B-V2O5 (C2/c), (111) surface, ending in O over O and O; DFT-r2SCAN; surface formation energy 0.30 J m⁻²
vacancy-ordered double perovskite rubidium hexaiodotellurate(112) surface (P4/mnc, #128), half a layer of I termination above half a layer of I and I, from the bulk band edges; DFT-HSE06; electron affinity χ 4.40 eV
RbNa2NiO2(101) surface (I4/mmm, #139), half a layer of Rb termination above Na; DFT-r2SCAN (remark: The ionisation energy lies outside the usual range, so it may be wrong); displacement of surface rubidium atoms away from the middle of the slab 0.06 angstrom
BaVS3 (barium vanadium sulfide) (Cc, #9), (010) surface plane, S termination above Ba; DFT-r2SCAN; displacement of surface sulfur atoms away from the middle of the slab 0.06 angstrom